Computed values

hexagonal WSi₂ (P6₂22, no. 180) by Boltzmann transport at a constant relaxation time (r²SCAN's bands fitted to HSE06's, with spin-orbit coupling) => S (n-type, 10²⁰ cm⁻³, 600 K, constant τ) -254 μV/K, hole conductivity effective mass m*c (p = 10²⁰ cm⁻³, T = 600 K) 0.52 m_0, S (p-type, 10²⁰ cm⁻³, 600 K, constant τ) 206 μV/K, thermoelectric power factor (PF) anisotropy ratio, best/worst axis, with electron doping optimized for the best axis (T = 600 K) 1.3, ratio of the maximum p-type power factor along the best axis to the worst-axis power factor at the same carrier concentration and 600 K 4.3, n-type Nv*K* at 600 K and a carrier density of 10²⁰ cm⁻³ 5.7